Computed values

compound & symmetry & case & method & remark & surface formation energy [J/m2] \\
\hline
BiGaO$_3$ (bismuth gallium oxide) & Pnma & (001) surface plane, t$_{film}$ = 10.8 Å & r2SCAN+D3(BJ) & doubtful: the cells may differ in a second way, such as a distortion that only some of them made, so their differences needn't come from the stated change & 0.80 \\
intermetallic Mg$_2$PdBi & P4/mmm & (110) surface plane, t$_{film}$ = 4.6 Å & r2SCAN & - & 0.69 \\
intermetallic Fe$_2$CoNi$_4$ & I4/mmm & (110) surface plane, t$_{film}$ = 8.7 Å & PBEsol & - & 2.73 \\
intermetallic CaRu$_2$Ga$_3$ & Cmcm & (110) surface plane, t$_{film}$ = 18.1 Å & r2SCAN & - & 1.43 \\
K$_2$NaZnF$_6$ (potassium sodium zinc fluoride) & Fm$\bar{3}$m & (110) surface plane, t$_{film}$ = 5.9 Å & r2SCAN & - & 0.48 \\
ScMoO$_2$ (scandium molybdenum oxide) & R$\bar{3}$m & (11$\bar{2}$0) surface plane, t$_{film}$ = 6.0 Å & PBEsol & - & 0.39 \\
Ga2AlP2Sb & Cm & (010) surface, 8.0 Å film & HSE06 & - & 0.69 \\
intermetallic Y$_3$AuZn$_2$ & P$\bar{3}$m1 & (11$\bar{2}$0) surface plane, t$_{film}$ = 10.0 Å & PET-OMat-S (machine-learned potential) & - & 0.88 \\
intermetallic V$_4$Mo$_4$Cr & I4/mmm & (110) surface plane, t$_{film}$ = 12.8 Å & PBEsol & - & 2.87 \\
ordered InP$_{0.5}$As$_{0.5}$ & P4/mmm & (110) surface plane, t$_{film}$ = 11.1 Å & PBEsol+D3(BJ) & doubtful: it includes the strain energy of another functional's geometry & 0.79 \\
IrPTe & Pca2$_1$ & (010) surface plane, t$_{film}$ = 18.2 Å & HSE06 & - & 0.91 \\
ordered Ga$_{0.25}$Al$_{0.75}$P$_{0.75}$As$_{0.25}$ & P3m1 & (11$\bar{2}$0) surface plane, t$_{film}$ = 9.7 Å & LDA & doubtful: it includes the strain energy of another functional's geometry & 0.90 \\
intermetallic Sc$_8$PdCu$_2$ & C2/m & (110) surface plane, t$_{film}$ = 4.5 Å & PET-MAD-S 1.6 (machine-learned potential) & - & 1.36 \\
rhombohedral ScCuO$_2$ & - & (11$\bar{2}$0) surface plane, t$_{film}$ = 9.6 Å & vdW-DF3-opt2 & doubtful: it includes the strain energy of another functional's geometry & 1.23 \\
Ag$_2$CrGaF$_8$ (silver chromium gallium fluoride) & Cmmm & (010) surface plane, t$_{film}$ = 3.8 Å & r2SCAN & - & 0.15 \\
RaAgPoF & P4/nmm & (100) surface plane, t$_{film}$ = 9.4 Å & N12 & - & 0.18 \\